{"formula": "monoclinic Ti2ZrHfO8", "sg": "Pm, No. 6", "case": "sheared by +1.5% between the [001] and [010] axes", "xc": "AM05", "calculated smallest valence-to-conduction band gap at the same k-point [eV]": 3.392}
{"formula": "orthorhombic ZnSiO3", "sg": "Ibam, No. 72", "case": "(100) in-plane biaxial strain of +2%", "xc": "DFT (PBEsol)", "calculated E_gap [eV]": 3.33}
{"formula": "monoclinic V2W2S5Te3", "sg": "Cm, No. 8", "case": "(100) in-plane biaxial strain of +2.4%", "xc": "PBE+D3(BJ)", "near-Fermi-level density of states (DOS, window half-width ≈ 0.4 eV) [states/eV per atom]": 0.441, "strain-induced change in total energy [meV per atom]": 12.01, "average of the two in-plane principal stresses (tension taken as positive) [GPa]": 4.289}
{"formula": "Rb2CaZnF6", "sg": "P4/mmm", "xc": "DFT (PBEsol)", "volume per atom [Å³ per atom]": 15.8}
{"formula": "monoclinic Zn4Cu", "sg": "C2/m, No. 12", "case": "under uniaxial strain of +3% in the [100] direction", "xc": "AM05", "near-Fermi-level density of states (DOS, window half-width ≈ 0.2 eV) [states/eV per atom]": 0.186}
{"formula": "RuIrCo2", "sg": "C2/m", "xc": "PET-OMat-S (machine-learned potential)", "bulk elastic modulus [GPa]": 208}
{"formula": "monoclinic Al2Ga2PAs3", "sg": "Cm, No. 8", "xc": "PBE+D4", "remark": "doubtful: it includes the strain energy of another functional's geometry", "heat of formation [eV atom⁻¹]": -0.38}
{"formula": "monoclinic AlGaSb2", "sg": "Cm, No. 8", "case": "sheared by +4.5% between the [100] and [010] axes", "xc": "PET-MAD-S 1.6 (machine-learned potential)", "strain-induced change in total energy [meV per atom]": 3.906, "shear stress [GPa]": 0.990}
{"formula": "cubic BaTiO3", "sg": "Pm-3m", "case": "-1.2% biaxial strain in the (001) plane", "experimental value": "BaTiO3 (P4mm): electron mass 6.5 m_e (n-type)", "xc": "DFT (PBE)", "m_e* [mₑ]": 0.60}
{"formula": "trigonal Co2NI", "sg": "P3m1, No. 156", "xc": "PET-OMat-S (machine-learned potential)", "elastic stiffness c44 [GPa]": 23.82, "Poisson's ratio (Hill)": 0.330, "longitudinal wave velocity of the polycrystalline aggregate [km/s]": 3.744, "polycrystalline transverse sound velocity [km/s]": 1.887, "θ_D^el [K]": 254.1}
{"formula": "Ga2AlB3N6", "sg": "P3m1", "xc": "PET-OMat-S (machine-learned potential)", "Hill shear modulus [GPa]": 131.7, "Young's modulus (Voigt–Reuss–Hill average) [GPa]": 332.9, "elastic stiffness c11 [GPa]": 379.8, "elastic stiffness c12 [GPa]": 171.6, "elastic stiffness c13 [GPa]": 97.08, "elastic stiffness c33 [GPa]": 654.8}
{"formula": "orthorhombic TiBi2ZnO6", "sg": "Amm2, No. 38", "xc": "DFT (PBE)", "heat of formation [eV atom⁻¹]": -1.77}
{"formula": "wurtzite CdSe", "sg": "P6_3mc, No. 186", "case": "under uniaxial strain of +3% in the [0001] direction, other dimensions fixed", "xc": "DFT (PBE)", "minimum optical phonon frequency ω_min at the Γ point (imaginary modes negative) [cm⁻¹]": 33.94}
{"formula": "orthorhombic SnNi2Ag", "sg": "Pmm2, No. 25", "case": "in the AgCu2Sn lattice", "xc": "DFT (PBEsol)", "mean NN distance [Å]": 2.690, "mean bond length between the Ni site and its 12 nearest neighbours [Å]": 2.786}
{"formula": "hexagonal Ni6MoNb", "sg": "P-6m2, No. 187", "xc": "SevenNet-0 (machine-learned potential)", "remark": "without LO-TO splitting", "highest-frequency Γ mode without LO–TO splitting [cm⁻¹]": 259}
{"formula": "oldhamite (CaS)", "case": "under uniaxial strain of +1% in the [001] direction", "experimental value": "unstrained CaS (cubic, Fm-3m): band gap 4.52 eV (single crystal, indirect, optical absorption)", "xc": "DFT (PBEsol)", "calculated E_gap [eV]": 2.28}